Within GFN1-xTB (tight binding), In4AsP2Sb (I-42m) is found to have an E_mix (ref. In4P3Sb and In4As3Sb, both I-42m) of -7.730 meV/atom.